Simulation summary

Ga2AlAs3 [P3m1] | PBEsol on HSE06 bands + SOC | directionally averaged electron mobility at 300 K 5786 cm²/Vs | electron mobility (⊥ c, 300 K) 6092 cm²/Vs | μe along c at 300 K 5175 cm²/Vs | one-third of the trace of the hole mobility tensor at 300 K 314.5 cm²/Vs | hole drift mobility μp (⊥ c, T = 300 K) 330.7 cm²/Vs | μh (∥ c, 300 K) 282.1 cm²/Vs
V2Cr3 [I4/mmm], under biaxial strain of +0.5% in the (110) plane | r²SCAN+rVV10 | volume 11.9 Å^3/atom